Calculated properties

- In$_3$CuS$_4$ (space group R3m, rhombohedral): r²SCAN formation energy -0.58 eV per atom
- Ga$_2$MgTe$_4$ (space group R-3m, rhombohedral): HSE06+D3 formation energy -0.54 eV per atom
- oxygen difluoride (space group Aea2, orthorhombic): HSE06+D3 formation energy 0.04 eV per atom
- ZnSi$_3$P$_2$ (space group Cmc2$_1$, orthorhombic): HSEsol formation energy -0.07 eV per atom